Simulation summary

orthorhombic KCNS (010) surface, slab thickness = 9.9 Å / HSE06@PBE / ionisation energy: 6.66 eV
Ti<sub>4</sub>Mn<sub>16</sub>AlGa<sub>3</sub> [P-43m] / DFT (r2SCAN) (remark: doubtful: the cells may be in different spin or electronic states, so their differences needn't come from the stated change) / average volume per atom: 12.4 Å^3/atom
Ti8CdCu3 [C2/m] / DFT (r2SCAN) / ΔH<sub>f</sub>: -0.08 eV atom⁻¹
NiS2 [Pnnm], (100) surface, 18.1 Å film / r²SCAN+rVV10 / electronic density of states near the Fermi level (within about 0.2 eV): 0.711 states/eV per atom